First-principles data

TiGeO₄ (P2/c, no. 13), (111̄) slab | r2SCAN | ionization potential: 7.66 eV
ScNb₃O₆ (P6₃22, no. 182), (0001) slab | r2SCAN | ionization potential: 2.31 eV
MgAlPS (R3m, no. 160), (112̄0) slab | r2SCAN | ionization potential: 5.56 eV
ZnGaGeN3 (C2221), (011) surface | r2SCAN | ionization potential: 5.92 eV
MgSe2 (Pnnm), (101) surface | r2SCAN | ionization potential: 5.66 eV
Zn4Si10O23F2 (P21212), (100) surface | r2SCAN | ionization potential: 6.68 eV
ZnBeTe₂ (Pna2₁, no. 33), (010) slab | r2SCAN | ionization potential: 5.45 eV
Pb2GeO6 (P321), (30-32) surface | r2SCAN | ionization potential: 6.93 eV
MgSi₁₀C₁₀ (P3m1, no. 156), (112̄0) slab | r2SCAN | ionization potential: 5.12 eV
MgMo₂S₄ (P1̄, no. 2), (101) slab | r2SCAN | ionization potential: 4.88 eV
HfSnO₄ (Pmc2₁, no. 26), (010) slab | r2SCAN | ionization potential: 7.85 eV
Na₂Li₂BaBi₂ (R3̄m, no. 166), (0001) slab | r2SCAN+rVV10 | ionization potential: 2.63 eV
tellurium disulfide (R3̄m, no. 166), (0001) slab | r2SCAN+D4 | ionization potential: 6.14 eV
ZnAlON (Pmc2₁, no. 26), (010) slab | r2SCAN | ionization potential: 5.72 eV
terbium niobate (C2/c, no. 15), (010) slab | r2SCAN (remark: 4f levels left out) | ionization potential: 7.72 eV
cesium magnesium bromide (Pm3̄m, no. 221), (211) slab | r2SCAN | ionization potential: 7.22 eV
KLaP₂S₆ (P2₁/c, no. 14), (100) slab | r2SCAN+rVV10 | ionization potential: 5.81 eV
Pd₂P₃S (Pbcn, no. 60), (100) slab | r2SCAN+rVV10 | ionization potential: 5.66 eV
HgNiMn₂O₆ (Cmcm, no. 63), (001) slab | r2SCAN+U | ionization potential: 6.24 eV
Ga4Al2O9 (P-3c1), (0001) surface | r2SCAN | ionization potential: 6.82 eV
orthorhombic zinc tin nitride (Pna2₁, no. 33), (120) slab | r2SCAN | ionization potential: 5.13 eV
Ca2PbO4 (P-62m), (10-10) surface | r2SCAN | ionization potential: 6.11 eV
Zn₂GaTaN₄ (I4̄, no. 82), (100) slab | r2SCAN | ionization potential: 6.18 eV
YSb₃Se₆ (P2₁/c, no. 14), (001) slab | r2SCAN | ionization potential: 5.47 eV